Computed values

When CaP2Rh2 [I4/mmm] is calculated with r²SCAN, the volume is 16 Å³/atom. When the (321) surface of DyTl [Pm-3m] is calculated with r²SCAN, the surface energy is 0.9 J/m2. When Ga7MnPt8Sn8 [F-43m] is calculated with r²SCAN, the calculated band gap is 0.0 eV. We ran r²SCAN on the (11-20) surface of Pd4PbSb3 [P-6m2] and found that its surface energy is 0.8 J/m2. When a (2 1 0) slab of A15 AuZr3 is calculated with r²SCAN, the surface energy is 1.9 J/m2. When GeMg2Se4 [Pnma] is calculated with the study of doping limits (r²SCAN+rVV10, against HSE06's band edges), the n-type doping limit below the conduction-band bottom is 0.29 eV and the p-type doping limit above the valence-band top is 0.18 eV. We ran r²SCAN on Sr2Nb2O7 [Cmc21] and found that its electronic permittivity by r2SCAN is 4.36. We ran r²SCAN+rVV10 on the (10-16) surface of WMo3Se8 [P-6m2] (remark: may be polar) and found that its surface energy is 1.2 J/m2.